F diffusion along the Σ = 5 symmetrical [001] tilt boundary on the (210) plane in body-centred cubic W
functional: DFT (r2SCAN)
remark: this method missed its lab check
Arrhenius activation energy for diffusion along [001], including any point-defect formation term: 0.81 eV
Arrhenius activation energy for diffusion along [1-20], including any point-defect formation term: 2.29 eV
minimum activation energy over directions, referenced to bulk diffusion: -0.15 eV
activation energy in the easiest direction minus the bulk value, plus the segregation energy: -3.59 eV

amorphous GaZnO_x (Ga/Zn = 1/5), mean spectrum of 8 random O atoms, pristine, quenched model 4, 1 eV broadening, energies calibrated against the measured ZnO peak
functional: r2SCAN with a full core hole
remark: not checked against measurements; a learned potential made the glass
O K-edge XAS cross section at the maximum of the sole peak: 1.09 Mb

Ru interstitial in a-As2Se3, mean over the most stable site of each cell
functional: DFT (r2SCAN)
remark: not checked against measurements; a learned potential made the glass; the guest binds to a flaw of the glass in some cells
charge-state transition level (2+/+) referenced to the VBM: 0.17 eV
charge-state transition level (+/0) referenced to the VBM: 0.32 eV
charge-state transition level (0/-) referenced to the VBM: 0.84 eV

Ta_Ti-doped cubic SrTiO3 (Pm-3m) at 6.25% Ti-site occupancy (1.0×10^21 cm^-3), neutral dopants arranged periodically, fixed undoped r2SCAN cell, without spin-orbit interaction
functional: TASK on r2SCAN geometries
remark: not checked against measurements; forms that distort the whole host were lower
doping shift ΔEv of the lowest-energy component of the split VB edge: -0.182 eV
lowest-sublevel spectral weight of the split valence band edge Ev: 15 %
shift of the second-lowest VBM sublevel (doped − undoped): -0.063 eV
spectral weight of the second-lowest sublevel of the split valence band edge: 84 %

GeSe2 (amorphous), reaction Ge-Se + NH3 → Ge-NH2 + H-Se of one molecule with one Ge-Se bond, attack on the Ge of an GeSe4 unit at one 2.4 Å bond chosen for a low saddle point, leaving Se shared by 2 Ge with a bridging angle of 79°
functional: rev-vdW-DF2 on r2SCAN+rVV10 geometries
remark: not checked against measurements; a learned potential made the glass
initial-state energy (molecule next to the bond) referenced to the free gas and the bare glass: -0.52 eV

loss of one H atom from adsorbed CH3CCHC(CH2)O to the surface, forming CH2CCHC(CH2)O* and H*, on Al-terminated NiAl(100)
functional: r2SCAN+rVV10//rev-vdW-DF2
remark: not checked against measurements
reaction energy for separately adsorbed reactants and products: -0.47 eV

amorphous InZnO_x (In/Zn = 2/1), In atom (bonded to 6 O; 3.16 Å from the defect) at interstitial H (charge -1; as H on metal; nearest metals In at 1.8 Å, In at 1.9 Å, Zn at 2.6 Å, In at 3.2 Å and Zn at 3.5 Å)
functional: DFT (r2SCAN)
remark: such values missed their lab check, which had only other elements; a learned potential made the glass; usually not the lowest form at this charge
¹¹⁵In quadrupolar coupling constant C_Q: 210 MHz
electric field gradient asymmetry parameter: 0.80

reaction SiH3CH3* → CH3* + SiH3* on Co/Si-terminated CoSi(100) precovered with 6.8 CH3 per nm², A = 1.17 nm²
functional: r2SCAN+rVV10//rev-vdW-DF2
remark: not checked against measurements; the layer rearranges into a higher form than its reference, and a lower one may exist; the slab's lower magnetic state isn't used
reaction energy for separately adsorbed reactants and products: 0.60 eV

amorphous SiO2 with 4.1 OH per nm², band of the bend of OH bonded to Hf and Si (the lower in wavenumber of 2 such; one mode per cell) at the reacting site before the step (O)2HfCl2* + H2O → (O)2HfCl(OH)* + HCl (earlier: HfCl4 binds at O-H and loses Cl as HCl, then the grafted group loses Cl as HCl to another O-H), 1.5 nm² cell
functional: DFT (PBEsol)
remark: not checked against measurements; one small patch, and a learned potential made the glass; less sure, as it couples to atoms that were held; rough, from few k-points
absolute IR intensity A per cell (E ∥ surface, both directions summed): 39 km/mol

hydrogen-passivated Ge(100)-2×1 surface with a single H on every dimer atom, O atom (in HO3Ru; bonded to H and Ru, and to Ge of the surface) of reacted RuO4 (split into GeHO3Ru (with GeH from the slab, on Ge) and O (on Ge)), adsorbate coverage of 0.78 per nm²
functional: PBEsol ΔSCF on r2SCAN+rVV10 geometries
remark: its lab check passed, but had no case like this; other products may be lower; less sure, as electrons probably drifted into a level that the hole pulls down
O 1s binding energy (referenced to the vacuum level of the adsorbate-free surface, calibrated to one measured line): 536.00 eV

single Zr adatom at a triangular-microfacet step edge (B step) on the (0001) face of Hf
functional: transition-state theory on RPBE with PBEsol's prefactor
remark: the same calculation in r2SCAN+rVV10 missed its lab check on barriers; the program warned about an electronic state
hop-over (roll-over) step-descent rate per path at 25 °C: 1.3e-11 s⁻¹
hop-over (roll-over) step-descent rate per path at 100 °C: 5.2e-07 s⁻¹
hop-over (roll-over) step-descent rate per path at 250 °C: 0.092 s⁻¹
hop-over (roll-over) step-descent rate per path at 400 °C: 75 s⁻¹

amorphous In2O3, O atom (bonded to 3 In; 2.52 Å from the defect) at an O vacancy with one H 2.1 Å away (charge -1; as H on metal; the missing O was bonded to 3 In; the metals nearest to the vacant site are In at 1.6 Å, In at 1.8 Å, In at 2.1 Å, In at 3.6 Å and In at 3.8 Å)
functional: LAK on r2SCAN geometries
remark: such values missed their lab check; a learned potential made the glass; it may ionize in a larger cell; metals trap two of the electrons, and in HSE06 such forms are almost never as stable as charge +1
¹⁷O QCC (C_Q): 4.83 MHz